Computed values

When Cd$_2$STe (space group Pmn2$_1$, orthorhombic) is calculated with DD-PBE0, the calculated min. direct gap is 1.267 eV.